Task: estimate the harmonic transition-state theory on RPBE//rev-vdW-DF2 result for the reaction Mo((CH3)3CN)2(N(CH3)2)2* → Mo((CH3)3CN)2(N(CH3)2)* + N(CH3)2* on Mo(321) precovered with 3.0 N(CH3)2 per nm² (periodic surface cell of 1.67 square nanometres) (remark: any barrier to entering the layer is left out; may be too fast, as any rise to the separated fragments isn't counted).
Answer: log10 of the reactive sticking probability at 300 °C, assuming no blocking by the layer -71.1

Task: estimate the PBEsol on HSE06 geometries result for the gold-bismuth pair (AuSi–BiSi) in diamond cubic Si (space group No. 227) (charge -1, spin 1/2, about C1 symmetry, nucleus: Si with 4 Si at 2.36 to 2.37 Å, 5.93 Å from the atom with the most spin).
Answer: N↑ − N↓ in the atom's Voronoi cell 0.036 electrons

Q: What does r2SCAN+rVV10 give for the initially bare bixbyite Y2O3(111) surface after replacement of 4.6 O/nm² with Br (2 Br per O replaced) (in-plane supercell area: 1.94 nm2) (remark: a rebuilt layer, which a real surface needn't reach)?
A: The surface-modification-induced change in vacuum level relative to the electrostatic potential at the slab center is 1.50 eV.

Task: estimate the RPBE on r2SCAN geometries result for substitutional calcium on the tantalum site (CaTa) in Ta4N5 (space group No. 87) (remark: not checked against measurements).
Answer: dissolution energy of Ca with elemental bulk Ca and Ta as reference states 0.71 eV

Task: estimate the HISS result for a V_O–2F complex near the Al2O3/Al0.25Ga0.75N(0001) interface (amorphous Al2O3 on Al0.25Ga0.75N(0001) (Ga face), interface no. 1, 0.8 Å from the interface into the Al2O3) (remark: one site in one model; not checked against measurements).
Answer: binding energy against dissociation into 2 free F atoms (positive = bound), with charge 0 conserved 10.46 eV and energy to remove 2 F atoms to the free-atom limit, Fermi level at the bottom of the Al0.25Ga0.75N conduction band 10.46 eV

Q: What does ωB97M-V//ωB97X-D3(BJ) give for the gas-phase abstraction Cu(iPr-amd) + NH2 → Cu(CH3CH(CH3)NC(CH2)NCH(CH3)CH3) + NH3 (iPr-amd: N,N'-diisopropylacetamidinate) (remark: this method missed its lab check on transition metals' reaction enthalpies)?
A: The heat of reaction ΔH at 298 K is -42.7 kJ/mol, the Gibbs free energy of reaction at 100 °C and 1 bar is -42.1 kJ/mol, the Gibbs free energy of reaction at 200 °C and 1 bar is -42.1 kJ/mol, the Gibbs free energy of reaction at 300 °C and 1 bar is -42.1 kJ/mol and the Gibbs free energy of reaction at 400 °C and 1 bar is -42.2 kJ/mol.

Task: estimate the r2SCAN result for the magnesium-nitrogen pair (MgHf–NO) in ZrHfO4 (space group No. 7) (polar orthorhombic phase, Hf and Zr in alternate (001) planes, charge -1, at a 3-fold site of O, C1 symmetry, local vibrational mode: the only one, mainly a stretch of O-N) (remark: its lab check passed, but had no case like this; may lie within the host's longitudinal optical band).
Answer: harmonic vibrational frequency 813 cm^-1, ν̃_harm (¹⁴N → ¹⁵N at the defect's N) 796 cm^-1 and harmonic wavenumber after ¹⁶O → ¹⁸O isotopic substitution of one oxygen atom 1.52 Å from the defect's nitrogen 798 cm^-1

Q: What does TASK on r2SCAN geometries give for β-Ga2O3:Ta (C2/m, [Ta] = 9.5×10²⁰ cm⁻³, on 2.5% of Ga sites) (neutral dopants periodically arranged on Cs sites with 6-fold oxygen coordination, undoped lattice constants from r2SCAN, SOC omitted) (remark: not checked against measurements)?
A: The penetration of the Fermi level into the rigid conduction band of the undoped host filled with as many electrons is 0.971 eV and the density of states at EF with the host bands unperturbed and EF shifted to give the same electron concentration is 1.8e+21 per eV per cm³.